DFT results

r2SCAN meta-GGA gives monoclinic Au8In3 (C2/m, no. 12) a 5d orbital population per Au atom (occupied states) of 9.7, an occupied Au 5d band center relative to the Fermi level of -4.75 eV, a 5s orbital population per In atom (occupied states) of 1.3, an occupied In 5s band center relative to the Fermi level of -6.13 eV, a 5p orbital population per In atom (occupied states) of 2.4 and an occupied In 5p band center relative to the Fermi level of -4.28 eV.